First-principles data

Hf$_2$MoO$_7$ (space group R3m); r2SCAN+rVV10; density 6.07 g/cm³; energy above competing phases 211 meV/atom; cohesive energy 6.88 eV/atom
CrO$_3$ (space group Ama2); r2SCAN+U+rVV10; density 3.02 g/cm³; energy above competing phases 114 meV/atom; vs experimental value: density = 2.8 g/cm³
SnIr$_2$O$_6$ (space group P4$_2$/mnm); r2SCAN+rVV10; calculated least direct gap 0.27 eV
La$_2$CuFeO$_5$ (space group P-6m2); r2SCAN+U; volume 16.0 Å³/atom